First-principles data

Q: What does r²SCAN give for LaBS3 (Pna21)?
A: The V/N is 21.3 A^3/atom.

Q: What does HSE06 with spin–orbit coupling give for holes in HfSnO4 (I41md)?
A: The Seebeck coefficient at 900 K and a carrier concentration of 1e+18 cm⁻³ is 712 μV/K, the Seebeck coefficient at 900 K and a carrier concentration of 1e+19 cm⁻³ is 514 μV/K, the Seebeck coefficient at 900 K and a carrier concentration of 1e+20 cm⁻³ is 318 μV/K and the Seebeck coefficient at 900 K and a carrier concentration of 1e+21 cm⁻³ is 144 μV/K.

Q: What does HSE06 with spin–orbit coupling give for HgCd7Te8 (F-43m)?
A: The undoped thermopower S at 600 K with relaxation time inversely proportional to the DOS is -829 μV/K and the undoped thermopower S at 900 K with relaxation time inversely proportional to the DOS is -550 μV/K.

Task: estimate the r²SCAN result for cubic Lu2O3.
Answer: ⟨ħω_LO⟩ 70 meV